First-principles data

[r²SCAN+rVV10] clean Ru(0001), tricarbonyl(2,3-dimethylbutadiene)ruthenium adsorbed on a full inhibitor layer of butylphosphonic acid (bound by BuPO3H2 → PC4H10O3* + ½ H2; 5.7 per nm²), less one molecule per cell,, 1.57 nm² cell (remark: the reference layer relaxed to a lower form): closest H···H contact between the adsorbed molecule and the inhibitor layer = 2.07 Å, height of the precursor Ru atom above the topmost heavy atom of the undisturbed layer = 1.8 Å, net Bader charge of the adsorbed molecule = -0.01 e
[r²SCAN+rVV10] clean TiN(100), bis(cyclopentadienyl)ruthenium adsorbed on a full inhibitor layer of ethanol (bound by EtOH → C2H5O* + ½ H2; 6.7 per nm²), 1.78 nm² cell: closest H···H contact between the adsorbed molecule and the inhibitor layer = 2.16 Å, height of the precursor Ru atom above the topmost heavy atom of the undisturbed layer = 3.1 Å, net Bader charge of the adsorbed molecule = 0.00 e